First-principles data

CaGaLiN2 (P21/c) | r²SCAN | elastic constant (C46): 16.6 GPa
BiSc2RuO8 (Cmmm) | r²SCAN | shear modulus: 79.1 GPa | Young's modulus: 207 GPa | Poisson ratio: 0.31 | density: 6.01 g/cm³ | hydrostatic bulk modulus: 175 GPa | universal anisotropy index: 2.0